DFT results

reaction MoHCp(CO)3* → MoH(cyclo[CCHCHCHCH])(CO)3* + H* on Mo(110) precovered with 1.7 (Cp) per nm², surface cell area 1.75 nm² by optB88-vdW//rev-vdW-DF2 (remark: the same calculation in rev-vdW-DF2 missed its lab check on clean surfaces' barriers; the barrier may be too high, as the path starts above the reactants' lowest state) -> transition-state level on the energy profile, with the gas-phase reactant as zero -3.61 eV